DFT results

MnRhNiSn (F-43m), at 15 GPa / PBE / D(E) averaged from about 0.2 eV below to about 0.2 eV above EF: 0.700 states/eV per atom / mean Fermi velocity ⟨vF⟩: 4.107 10⁵ m/s / electron spin polarization in an energy window around EF: -31.37 % / largest local spin magnetic moment μ_spin: 3.380 Bohr magnetons
Ca2ZrTaO6 (P4/mmm) / PBEsol / D(E) averaged from about 0.2 eV below to about 0.2 eV above EF: 0.214 states/eV per atom